Calculations on rhombohedral YBO3 [R-3c] with r2SCAN yield an average surface energy γ_avg of the Wulff particle of 0.98 J/m2, a dominant facet family's share of the equilibrium crystal shape (ECS) area of 77 %, an equilibrium morphology flatness of 1.26, an elongation ratio of the Wulff shape of 1, a Wadell sphericity of the Wulff polyhedron of 0.87 and a formation energy ΔEf for a 5 nm crystallite of -3.244 eV/atom. Calculations on Ba2Pt(OH)2S2 [C2/m] with r2SCAN yield an average surface energy γ_avg of the Wulff particle of 0.41 J/m2, a dominant facet family's share of the equilibrium crystal shape (ECS) area of 23 %, an equilibrium morphology flatness of 1.07, an elongation ratio of the Wulff shape of 1.54, a Wadell sphericity of the Wulff polyhedron of 0.91 and a formation energy ΔEf for a 5 nm crystallite of -1.633 eV/atom. With r2SCAN, we obtain for KScZrTaN4 [R3m] an average surface energy γ_avg of the Wulff particle of 0.87 J/m2, a dominant facet family's share of the equilibrium crystal shape (ECS) area of 66 %, an equilibrium morphology flatness of 1.76, an elongation ratio of the Wulff shape of 1, a Wadell sphericity of the Wulff polyhedron of 0.80 and a formation energy ΔEf for a 5 nm crystallite of -1.411 eV/atom. Calculations on orthorhombic BiAsO3 [Pna21] with r2SCAN yield an average surface energy γ_avg of the Wulff particle of 0.35 J/m2, a dominant facet family's share of the equilibrium crystal shape (ECS) area of 41 %, a Wadell sphericity of the Wulff polyhedron of 0.85 and a formation energy ΔEf for a 5 nm crystallite of -1.251 eV/atom. With r2SCAN, we obtain for monoclinic CuIr8O18 [P2/m] an average surface energy γ_avg of the Wulff particle of 1.24 J/m2, a dominant facet family's share of the equilibrium crystal shape (ECS) area of 42 %, an equilibrium morphology flatness of 1.58, an elongation ratio of the Wulff shape of 1.24, a Wadell sphericity of the Wulff polyhedron of 0.86 and a formation energy ΔEf for a 5 nm crystallite of -0.745 eV/atom. Calculations on monoclinic Ba4Hf3O8(O2)2 [C2/m] with r²SCAN+rVV10 yield an average surface energy γ_avg of the Wulff particle of 0.92 J/m2, a dominant facet family's share of the equilibrium crystal shape (ECS) area of 52 %, an equilibrium morphology flatness of 2.08, an elongation ratio of the Wulff shape of 1.01, a Wadell sphericity of the Wulff polyhedron of 0.79 and a formation energy ΔEf for a 5 nm crystallite of -3.085 eV/atom. Calculations on hexagonal Zr10As11 [P-6m2] with r2SCAN yield an average surface energy γ_avg of the Wulff particle of 0.45 J/m2, a dominant facet family's share of the equilibrium crystal shape (ECS) area of 73 %, an equilibrium morphology flatness of 5.05, an elongation ratio of the Wulff shape of 1, a Wadell sphericity of the Wulff polyhedron of 0.60 and a formation energy ΔEf for a 5 nm crystallite of -1.107 eV/atom. Calculations on monoclinic Sc7In3S12 [C2/m] with r²SCAN+rVV10 yield an average surface energy γ_avg of the Wulff particle of 0.39 J/m2, a dominant facet family's share of the equilibrium crystal shape (ECS) area of 61 %, an equilibrium morphology flatness of 3.16, an elongation ratio of the Wulff shape of 1.03, a Wadell sphericity of the Wulff polyhedron of 0.72 and a formation energy ΔEf for a 5 nm crystallite of -1.744 eV/atom. Calculations on NbMoB4 [P6/mmm] with r2SCAN yield an average surface energy γ_avg of the Wulff particle of 1.40 J/m2, a dominant facet family's share of the equilibrium crystal shape (ECS) area of 100 %, an equilibrium morphology flatness of 1.05, an elongation ratio of the Wulff shape of 1, a Wadell sphericity of the Wulff polyhedron of 0.88 and a formation energy ΔEf for a 5 nm crystallite of -0.408 eV/atom. Calculations on triclinic Cs2Hf8NiBe7HgTe8 [P1] with r²SCAN+rVV10 yield an average surface energy γ_avg of the Wulff particle of 0.64 J/m2, a dominant facet family's share of the equilibrium crystal shape (ECS) area of 54 %, an equilibrium morphology flatness of 3.06, an elongation ratio of the Wulff shape of 1.02, a Wadell sphericity of the Wulff polyhedron of 0.76 and a formation energy ΔEf for a 5 nm crystallite of -0.558 eV/atom. Calculations on hexagonal LaCeO2 [P-6m2] with r2SCAN yield an average surface energy γ_avg of the Wulff particle of 0.73 J/m2, a dominant facet family's share of the equilibrium crystal shape (ECS) area of 35 %, an equilibrium morphology flatness of 1.13, an elongation ratio of the Wulff shape of 1, a Wadell sphericity of the Wulff polyhedron of 0.97 and a formation energy ΔEf for a 5 nm crystallite of -2.858 eV/atom. With r²SCAN+rVV10, we obtain for tetragonal LiAlS2 [P-4m2] (face: (0 0 1)) an average surface energy γ_avg of the Wulff particle of 0.78 J/m2, a dominant facet family's share of the equilibrium crystal shape (ECS) area of 52 %, an equilibrium morphology flatness of 1.2, an elongation ratio of the Wulff shape of 1, a Wadell sphericity of the Wulff polyhedron of 0.93 and a formation energy ΔEf for a 5 nm crystallite of -1.325 eV/atom. With r2SCAN, we obtain for trigonal Mg2Hf2C [P-3m1] (face: (0 0 1)) an average surface energy γ_avg of the Wulff particle of 1.33 J/m2, a dominant facet family's share of the equilibrium crystal shape (ECS) area of 36 %, an equilibrium morphology flatness of 1.6, an elongation ratio of the Wulff shape of 1, a Wadell sphericity of the Wulff polyhedron of 0.88 and a formation energy ΔEf for a 5 nm crystallite of -0.236 eV/atom. Calculations on CsGaSe2-mC64 with r²SCAN+rVV10 yield an average surface energy γ_avg of the Wulff particle of 0.37 J/m2, a dominant facet family's share of the equilibrium crystal shape (ECS) area of 31 %, an equilibrium morphology flatness of 1.41, an elongation ratio of the Wulff shape of 1.02, a Wadell sphericity of the Wulff polyhedron of 0.90 and a formation energy ΔEf for a 5 nm crystallite of -1.086 eV/atom. Calculations on trigonal KSc8Se6S6 [P-3m1] with r2SCAN yield an average surface energy γ_avg of the Wulff particle of 0.26 J/m2, a dominant facet family's share of the equilibrium crystal shape (ECS) area of 62 %, an equilibrium morphology flatness of 4.15, an elongation ratio of the Wulff shape of 1, a Wadell sphericity of the Wulff polyhedron of 0.66 and a formation energy ΔEf for a 5 nm crystallite of -1.941 eV/atom. With r²SCAN+rVV10, we obtain for hexagonal Sr7Zn5Si5 [P-6m2] an average surface energy γ_avg of the Wulff particle of 0.79 J/m2, a dominant facet family's share of the equilibrium crystal shape (ECS) area of 45 %, an equilibrium morphology flatness of 1.71, an elongation ratio of the Wulff shape of 1, a Wadell sphericity of the Wulff polyhedron of 0.88 and a formation energy ΔEf for a 5 nm crystallite of -0.275 eV/atom.